Computed values

epsilon-TiH2, -1.6% biaxial strain in the (001) plane | PBEsol | electronic DOS in a window of about ±0.2 eV centered on the Fermi energy: 0.514 states/eV per atom | average Fermi velocity: 2.026 10⁵ m/s | strain energy: 1.810 meV atom⁻¹ | average in-plane stress (tensile positive): -1.241 GPa
Sr2HfTiO6 [I4/m], -0.5% biaxial strain in the (001) plane | PBEsol | strain energy: 0.694 meV atom⁻¹ | average in-plane stress (tensile positive): -1.542 GPa